Simulation summary

GGA-PBEsol predicts that a neutral Fe-on-Ni antisite (next to 4 Ni, 4 Pd and 4 Pt) in FePtPd2Ni4 [Pmmm] (32-atom cell, from the pure elements) has a formation energy of -0.24 eV.

r2SCAN+rVV10 gives monoclinic VNiGe [#11] a formation energy of -0.32 eV/atom.

r²SCAN predicts that Mg substituting for Al (site 4 of 4) in Ga4Al4AsSb7 [Cm] (1 in 12) has a lattice constant a of 14.33 Å, a lattice constant b of 4.311 Å, a lattice constant c of 14.97 Å, a mean distance from the doped site to its 4 nearest neighbours of 2.723 Å and a change in volume per atom of 0.490 %.

optB88-vdW predicts that H<sub>i</sub><sup>0</sup> in monoclinic Cs<sub>5</sub>F<sub>4</sub>Cl [#12] (30-atom cell, from the pure elements) (remark: doubtful: it includes the strain energy of another functional's geometry) has a formation energy of 3.58 eV.